At the DD-PBE0 on HSE06 geometries level, C on N's site next to Sc on Al's site in wurtzite AlN (space group P63mc) (charge 0, spin 1/2, about C3v symmetry, nucleus: N with 4 Al at 1.90 to 1.93 Å, 5.13 Å from the atom with the most spin) shows a ¹⁴N isotropic hyperfine coupling constant of 0.35 MHz, a ¹⁴N anisotropic hyperfine constant b (A∥ = a + 2b) of 0.22 MHz, a ¹⁴N quadrupole coupling constant e²qQ/h of 0.30 MHz and an integrated spin magnetization in the atom's Voronoi volume of 0.003 electrons.
According to HISS, the complex formed by an O-site vacancy and a Sr-on-Hf substitution (V_O–Sr_Hf) in monoclinic hafnium(IV) oxide (O site in a shell of 3 Hf, mean radius 2.08 Å, charge states 0 and -1 with net moments of 0 μB and 1 μB respectively) (remark: such values missed their lab check) has a vertical photoluminescence energy for electron capture at charge 0 of 0.11 eV and a vertical optical ionization energy, electron to the conduction band, initial charge state -1 of 2.98 eV.
At the harmonic transition-state theory on RPBE//rev-vdW-DF2 level, the bond-breaking step BH3* → BH2* + H* on fluorine-precovered iridium (211), 14.6 F nm⁻² (simulation cell of 1.09 nm² in the surface plane) (remark: the layer rearranges into a higher form than its reference, and a lower one may exist; the layer has a lower arrangement that the search missed; the barrier may be far too high, as the path may not begin at the reactant's lowest pose; the saddle has no imaginary mode on a rigid slab; the saddle is mainly another motion than the bond's breaking) shows a log10 of the forward rate constant in s⁻¹ at 200 °C of 10.4, a log10 of the forward rate constant in s⁻¹ at 300 °C of 10.8 and a log10 of the forward rate constant in s⁻¹ at 400 °C of 11.2.
According to LDA, monoclinic (P21/c) HfO2 with Sr on 3.12% of the cation sites and Ta on 6.25% of the cation sites (stress-free, one quasi-random Hf29Ta2SrO64 cell) (remark: not checked against measurements) has a shortest edge length of the pseudo-cubic unit cell of 5.056 Å, a second-longest pseudocubic lattice parameter of 5.151 Å and a maximum pseudocubic lattice parameter of 5.215 Å.
According to r²SCAN+rVV10, the reaction Se-Se + HCl → Se-Cl + H-Se of one molecule with one Se-Se bond in vitreous GeSe2 (at one 2.35 Å bond picked as typical, with the attacked Se bonded to 1 Se and 1 Ge, and the leaving Se to 1 Se and 1 Ge at an angle of 99° to the bond, before the molecule comes) (remark: a learned potential made the glass) has a net Bader charge of the selenium atom under attack of -0.25 e and an atoms-in-molecules (AIM) net charge of the leaving selenium of -0.20 e.
At the r²SCAN level, a Ga atom (bonded to 4 O; 3.57 Å from the defect) at interstitial H (charge -1; as H on metal; nearest metals Ga at 1.6 Å, Ga at 2.0 Å, Ga at 2.5 Å, Ga at 3.1 Å and Zn at 3.4 Å) in amorphous oxide of Ga and Zn in the atomic ratio 2:1 (remark: not checked against measurements; a learned potential made the glass; usually not the lowest form at this charge; without the cell's charged background, about 0.2 eV higher per unit of positive charge; with the core hole its sign may differ) shows an initial-state Ga 1s binding energy relative to the average for gallium in the defect-free film of 0.14 eV and an initial-state Ga 1s core-level binding energy shift relative to the same atom in the defect-free structure of -0.10 eV.
At the r²SCAN+rVV10 with HSE06 band edges level, a C-on-Ge substitution (C_Ge) in Ge4S3Se (space group P-1) (ordered alloy, 2i site coordinated by 2 S and 1 Se, mean distance 2.47 Å) shows a lowest stable charge state of -2 e.
At the LAK on r²SCAN geometries level, an O atom (bonded to 1 Ga and 3 Zn; 1.85 Å from the defect) at interstitial H (charge +1; as a hydroxyl; nearest metals Ga at 2.4 Å, Zn at 2.5 Å, Zn at 2.5 Å, Zn at 2.7 Å and Zn at 2.7 Å) in amorphous Ga-Zn oxide (Ga:Zn = 1:2) (remark: such values missed their lab check; a learned potential made the glass; includes a lasting rearrangement of the glass; the sign means little, as η is near 1) shows a ¹⁷O quadrupolar coupling constant C_Q of -2.91 MHz.